Task: estimate the rev-vdW-DF2 result for H atom adsorbed on the Ru(0001) surface.
Answer: smallest bond length between H of the adsorbate and Ru of the surface 1.90 Å